| Crystal | Space group | Functional | Interband ε2 (0.5 eV) | Interband ε2 (0.75 eV) | Interband ε2 (1 eV) | Interband ε2 (1.25 eV) | Interband ε2 (1.5 eV) | Interband ε2 (2 eV) |
|---|---|---|---|---|---|---|---|---|
| La<sub>2</sub>Ag<sub>4</sub>Zn<sub>5</sub> | Fmmm | DFT (r2SCAN) | 76 | 50 | 42 | 29 | 22 | 16 |